Calculations on [Ti(C2H6O7P2)(H2O)4]⁺ dissolved in water (octahedral, doublet, ligand bound by 2 phosphoryl O, protonated at alcohol O and phosphoryl O ×2; ligand, in any protonation state: 1-hydroxyethane-1,1-diphosphonate) with ωB97M-V/SMD//B3LYP-D4 with no outer waters yield a net atomic charge of titanium from intrinsic atomic orbitals of 1.44 e, a net IAO charge of the 1-hydroxyethane-1,1-diphosphonate ligand of -1.20 e, a mean IAO fragment charge per aquo ligand of 0.19 e, an IAO partial charge of the most positively charged hydrogen atom of 0.449 e and an integrated spin density on Ti of 0.97.